Simulation summary

At the HSE06 on r2SCAN geometries level, a Zn atom (bonded to 5 O at 1.91 to 2.28 Å) in Ga-Zn-O in the amorphous phase (Ga:Zn at. ratio 1:1) (defect-free, melt-quenched sample 4) (remark: such values missed their lab check; a learned potential made the glass) shows a quadrupole coupling C_Q of ⁶⁷Zn of 34.9 MHz.

At the r2SCAN meta-GGA level, a Zn atom (neighbours O at 1.94, 1.96, 2.03 and 2.08 Å; nearest metal Zn at 2.90 Å; 4.67 Å from the defect) at an O vacancy holding one H (charge 0; as H on metal; the missing O was bonded to 3 In and 1 Zn; nearest metals Zn at 2.3 Å, In at 2.3 Å, In at 2.3 Å, In at 2.6 Å and In at 3.0 Å) in a-In–Ga–Zn–O with cation ratio In:Ga:Zn = 1:3:6 (remark: not checked against measurements; a learned potential made the glass; it may ionize in a larger cell; the isotropic part lacks core polarization; this form is never the stable one in HSE06) shows an isotropic ⁶⁷Zn hyperfine coupling of 47.7 MHz, a principal ⁶⁷Zn hyperfine value (smallest in size) of 46.5 MHz, a principal ⁶⁷Zn hyperfine value (middle in size) of 47.1 MHz and a principal ⁶⁷Zn hyperfine value (largest in size) of 49.4 MHz.

At the r2SCAN meta-GGA level, the Sc_{Si} defect in MoSi₂ (I4/mmm) (element-rich limits at μ_i = μ_i(pure element) or where a vacancy formation energy reaches zero, other compounds neglected) (remark: not checked against measurements; may not be converged with the cell's size) shows a solution energy (Mo-rich, Sc from bulk Sc) of 0.39 eV and a solution energy (Si-rich, Sc from bulk Sc) of 1.09 eV.

According to r2SCAN meta-GGA, the 12 O atoms (those within 4 Å of the defect) at an O vacancy (charge 0; the missing O was bonded to 4 In; nearest metals In at 1.4 Å, In at 2.0 Å, In at 2.4 Å, In at 2.8 Å and Zn at 3.7 Å) in amorphous In-Zn oxide (In:Zn = 2:1) (remark: not checked against measurements; a learned potential made the glass) has a mean initial-state O 1s binding-energy shift (relative to the same atoms without the defect) of 0.13 eV.

According to HSE06 on r2SCAN geometries, an extra Sn atom in amorphous Ta2O5 (charge +3, Fermi level at mid-gap, mean over cells' lowest sites) (remark: not checked against measurements; a learned potential made the glass; the glass settled further in some cells) has a solution energy (against a free Sn atom) of -3.79 eV.

At the HSE06 hybrid DFT level, an Al vacancy near the SiO₂/polar-Al₀.₂₅Ga₀.₇₅N interfaces (IF 1, metal-face (0001) Al₀.₂₅Ga₀.₇₅N against SiO₂, depth 3.1 Å in Al₀.₂₅Ga₀.₇₅N, NN: 4 N) (remark: one site in one model; the defect moves or rebonds away from this site; this method missed its lab check) shows an isotropic N-14 hyperfine coupling of the atom with the most spin (charge state +2) of 21.9 MHz.

At the GGA-PBEsol level, MoP (P6̄m2) (WC-type, (0001)[21̄1̄0] shear, other stress components relaxed) (remark: the same calculation in r2SCAN missed its lab check; in r2SCAN an instability sets in before the peak) shows an ideal shear strength (first peak of the true stress) of 29.1 GPa.

According to ωB97X-D3(BJ), the abstraction reaction IrF₆ + GeH₃ → IrF₅ + GeH₃F in the gas phase (remark: a ground state's spin is unsure) has a Hirshfeld charge on the Ir in the first product of 0.84 e.